{"formula": "Ba4BiO10P3", "sg": "P1", "xc": "DFT (PBEsol)", "bulk modulus K [GPa]": 56}
{"formula": "Zr-Rh-Fe-Co compound Zr3Rh6Fe2Co", "sg": "C2/m", "xc": "DFT (PBEsol)", "remark": "not the ground state", "average distance from the Rh site to its 12 nearest neighbors [Å]": 2.735}
{"formula": "Rh3Sb", "sg": "Pm-3m", "xc": "DFT (LDA)", "near-Fermi-level density of states (DOS, window half-width ≈ 0.2 eV) [states/eV per atom]": 0.610, "mean carrier speed at the Fermi energy [10⁵ m/s]": 3.226}
{"formula": "BaMoO8SrW", "sg": "I-4", "xc": "BEEF-vdW", "mean atomic volume [Å³ per atom]": 16.6}
{"formula": "HfO8Si2Sn", "sg": "I-4m2", "xc": "DFT (LDA)", "mean atomic volume [Å³ per atom]": 10.5}
{"formula": "Zr-Pd-Pt compound ZrPdPt7", "sg": "Fmm2", "xc": "DFT (LDA)", "remark": "doubtful: it includes the strain energy of another functional's geometry", "ΔH_mix relative to ZrPt8 (I4/mmm) and ZrPd8 (I4/mmm) [meV atom⁻¹]": -10.13}
{"formula": "Cd3Mg2S5", "sg": "I-4m2", "xc": "HSE03+SOC", "calculated VBM–CBM gap [eV]": 2.66}
{"formula": "Sr-Ir-Ga-Sn compound Sr2Ir2GaSn", "sg": "P4mm", "xc": "DFT (PBEsol)", "remark": "without LO-TO splitting", "top zone-centre optical mode [cm-1]": 214}
{"formula": "Ga4Sb2SeSn", "sg": "I-42m", "xc": "SevenNet-l3i5+D3(BJ) (machine-learned potential)", "mean atomic volume [Å³ per atom]": 27.5}
{"formula": "Li-Ti-Rh-Pb compound LiTiRhPb", "sg": "F-43m", "case": "under 10 GPa", "xc": "DFT (r2SCAN)", "remark": "without LO-TO splitting", "top zone-centre optical mode [cm-1]": 416}
{"formula": "AlAs3GaSb", "sg": "C222_1", "xc": "hybrid DFT (HSE06)", "mean atomic volume [Å³ per atom]": 25.1}
{"formula": "LiCo2GaSe4", "sg": "I-42m", "xc": "SCAN+rVV10", "net magnetization [μ_B/atom]": 0.00}